DFT results

Task: estimate the r2SCAN+U result for BaV(SO4)2 in No. 148.
Answer: mean Ba on-site force constant 79 N/m, mean V on-site force constant 211 N/m, mean S on-site force constant 1239 N/m and mean O on-site force constant 363 N/m

Task: estimate the r²SCAN result for Sr2InRh3O8 in No. 160.
Answer: mean Sr on-site force constant 124 N/m, mean In on-site force constant 266 N/m, mean Rh on-site force constant 466 N/m and mean O on-site force constant 201 N/m

Task: estimate the r2SCAN+rVV10 result for Sr3Ge2P4 in P21/c.
Answer: mean Sr on-site force constant 77 N/m, mean Ge on-site force constant 184 N/m and mean P on-site force constant 120 N/m

Task: estimate the r2SCAN+U result for MnCrF5 in No. 15.
Answer: mean Mn on-site force constant 151 N/m, mean Cr on-site force constant 459 N/m and mean F on-site force constant 131 N/m

Q: What does r2SCAN+rVV10 give for Sr2SiSe2S2 in P21/m?
A: The mean Sr on-site force constant is 64 N/m, the mean Si on-site force constant is 291 N/m, the mean Se on-site force constant is 102 N/m and the mean S on-site force constant is 144 N/m.

Task: estimate the r2SCAN+rVV10 result for K2TiS3 in No. 15.
Answer: mean K on-site force constant 31 N/m, mean Ti on-site force constant 247 N/m and mean S on-site force constant 114 N/m

Task: estimate the r²SCAN result for Mg3Ti2Al18 in No. 227.
Answer: mean Mg on-site force constant 44 N/m, mean Ti on-site force constant 273 N/m and mean Al on-site force constant 100 N/m

Task: estimate the r²SCAN result for CaAl4O7 in C2/c.
Answer: mean Ca on-site force constant 156 N/m, mean Al on-site force constant 431 N/m and mean O on-site force constant 292 N/m

Q: What does r²SCAN give for La2O2Se in No. 164?
A: The mean La on-site force constant is 176 N/m, the mean O on-site force constant is 113 N/m and the mean Se on-site force constant is 91 N/m.

Q: What does r2SCAN+U give for ZnVO(PO4) in No. 15?
A: The mean Zn on-site force constant is 176 N/m, the mean V on-site force constant is 333 N/m, the mean P on-site force constant is 968 N/m and the mean O on-site force constant is 324 N/m.

Q: What does r2SCAN+U give for HoVO3 in No. 62?
A: The mean Ho on-site force constant is 219 N/m, the mean V on-site force constant is 335 N/m and the mean O on-site force constant is 195 N/m.

Task: estimate the r²SCAN result for bandylite (Cu[B(OH)4]Cl).
Answer: mean Cu on-site force constant 219 N/m, mean H on-site force constant 265 N/m, mean B on-site force constant 532 N/m, mean O on-site force constant 509 N/m and mean Cl on-site force constant 42 N/m

Q: What does r²SCAN give for rutile ZnF2?
A: The mean Zn on-site force constant is 175 N/m and the mean F on-site force constant is 111 N/m.

Q: What does r²SCAN give for SrCuScS3 in Cmcm?
A: The mean Sr on-site force constant is 69 N/m, the mean Cu on-site force constant is 79 N/m, the mean Sc on-site force constant is 116 N/m and the mean S on-site force constant is 117 N/m.

Task: estimate the r²SCAN result for KYbSiS4 in P21.
Answer: mean K on-site force constant 21 N/m, mean Yb on-site force constant 107 N/m, mean Si on-site force constant 307 N/m and mean S on-site force constant 135 N/m

Q: What does r2SCAN+rVV10 give for Cs2MnTiSe4 in No. 70?
A: The mean Cs on-site force constant is 22 N/m, the mean Mn on-site force constant is 121 N/m, the mean Ti on-site force constant is 260 N/m and the mean Se on-site force constant is 103 N/m.